first intermediate in the aqueous cleavage of the Si-N bond of Si(NH2)2F-NHSiH3 (a cluster model of silicon nitride) by F⁻, 4 further explicit waters, etchant at 1 mol/L, associative path; at this point: adduct by B3LYP-D4/C-PCM => Si(central)–N(leaving) bond length 1.764 Å, length of the new Si-O bond 1.872 Å, bond angle between the newly attached and departing groups 91 deg